Simulation summary

Task: estimate the RPBE on rescaled PBEsol geometries result for atomic nitrogen adsorbed on the (111) surface of cobalt metal (Co) [Fm$\bar{3}$m, #225] (unreconstructed, with the B step (close-packed, with a triangular microfacet), on the vicinal (332) surface with terraces 11.3 Å wide, one N per 7.3 Å of step, with N at the step, bonded to 1 Co of the terrace, 1 Co of the step's edge and 2 Co of the step's foot).
Answer: atomic magnetic moment of nitrogen 0.1 μB